Computed values

[DFT (r2SCAN)] PaNiKS4 (P-1): net spin moment = 0.00 Bohr magnetons per atom